Calculated properties

Formula  Space group  Method  Result
Ta3V8W  P3m1  r²SCAN  Ta 5d contribution to N(E_F) in states per eV per Ta atom 0.20; V 3d contribution to N(E_F) in states per eV per V atom 0.57; W 5d contribution to N(E_F) in states per eV per W atom 0.20
Mg3Rh3Sn  R-3m  r²SCAN  Rh 4d contribution to N(E_F) in states per eV per Rh atom 0.14; Sn 5s contribution to N(E_F) in states per eV per Sn atom 0.009; Sn 5p contribution to N(E_F) in states per eV per Sn atom 0.31
cubic Rh3Np  #221  r²SCAN  Np 6d contribution to N(E_F) in states per eV per Np atom 0.37; Np 5f contribution to N(E_F) in states per eV per Np atom 1.12; Rh 4d contribution to N(E_F) in states per eV per Rh atom 0.81
Ti3Co  I-42m  r²SCAN  Ti 3d contribution to N(E_F) in states per eV per Ti atom 1.04; Co 3d contribution to N(E_F) in states per eV per Co atom 0.45
monoclinic Sn2Ni2Sr  #12  r²SCAN  Sr 4d contribution to N(E_F) in states per eV per Sr atom 0.38; Ni 3d contribution to N(E_F) in states per eV per Ni atom 0.56; Sn 5s contribution to N(E_F) in states per eV per Sn atom 0.049; Sn 5p contribution to N(E_F) in states per eV per Sn atom 0.42
rhombohedral Co17Y2H3  #166  r²SCAN  Y 4d contribution to N(E_F) in states per eV per Y atom 0.36; Co 3d contribution to N(E_F) in states per eV per Co atom 0.84; H 1s contribution to N(E_F) in states per eV per H atom 0.060
tetragonal Al4NiCa2Si2  #139  r²SCAN  Ca 3d contribution to N(E_F) in states per eV per Ca atom 0.51; Ni 3d contribution to N(E_F) in states per eV per Ni atom 0.20; Al 3p contribution to N(E_F) in states per eV per Al atom 0.11; Si 3p contribution to N(E_F) in states per eV per Si atom 0.28
orthorhombic Al5Ir2La  #71  r²SCAN  La 5d contribution to N(E_F) in states per eV per La atom 0.49; La 4f contribution to N(E_F) in states per eV per La atom 0.11; Ir 5d contribution to N(E_F) in states per eV per Ir atom 0.41; Al 3p contribution to N(E_F) in states per eV per Al atom 0.30
monoclinic V7S12  #12  r2SCAN+rVV10  V 3d contribution to N(E_F) in states per eV per V atom 0.70; S 3p contribution to N(E_F) in states per eV per S atom 0.078
SrTa3Se6  P63/mcm  r2SCAN+rVV10  Sr 4d contribution to N(E_F) in states per eV per Sr atom 0.12; Ta 5d contribution to N(E_F) in states per eV per Ta atom 0.95; Se 4p contribution to N(E_F) in states per eV per Se atom 0.089
orthorhombic CoY2La  #63  r²SCAN  La 5d contribution to N(E_F) in states per eV per La atom 1.03; La 4f contribution to N(E_F) in states per eV per La atom 0.12; Y 4d contribution to N(E_F) in states per eV per Y atom 0.93; Co 3d contribution to N(E_F) in states per eV per Co atom 0.49
monoclinic BiSnBa2As  #11  r2SCAN+rVV10  As 4p contribution to N(E_F) in states per eV per As atom 0.071
tetragonal Mg6CaSi2  #123  r²SCAN  Ca 3d contribution to N(E_F) in states per eV per Ca atom 0.32; Si 3p contribution to N(E_F) in states per eV per Si atom 0.39
Ti2WCo  P4/mmm  r²SCAN  Ti 3d contribution to N(E_F) in states per eV per Ti atom 0.59; W 5d contribution to N(E_F) in states per eV per W atom 0.73; Co 3d contribution to N(E_F) in states per eV per Co atom 0.30
monoclinic Ag6SF5  #12  r²SCAN  Ag 4d contribution to N(E_F) in states per eV per Ag atom 0.55; S 3p contribution to N(E_F) in states per eV per S atom 1.80; F 2p contribution to N(E_F) in states per eV per F atom 0.20
monoclinic GaSc6P2Se3  #12  r²SCAN  Sc 3d contribution to N(E_F) in states per eV per Sc atom 0.47; Ga 4s contribution to N(E_F) in states per eV per Ga atom 0.003; Ga 4p contribution to N(E_F) in states per eV per Ga atom 0.34; P 3p contribution to N(E_F) in states per eV per P atom 0.047; Se 4p contribution to N(E_F) in states per eV per Se atom 0.057